Simulation summary

Compound, Symmetry, Functional, Result
MnGa3, Pnma, r2SCAN, bulk elastic modulus 65 GPa
ordered Mg0.5Hg0.5O, C2/c, HSE06, computed band gap Eg 3.3 eV
Sb2O3(TeO3)2, P2_1/c, r2SCAN, average QTAIM charge of Sb 3.18 e; average QTAIM charge of Te 2.47 e; average QTAIM charge of O -1.26 e
AgCuSe4, P2/c, r2SCAN, percentage of solar radiation absorbed by an opaque slab 57 %; daylight transmission at 10 nm thickness 39 %; hyperbolic bandwidth 0.00 eV; average interband contribution to Im(ε) in the 800–2500 nm range 22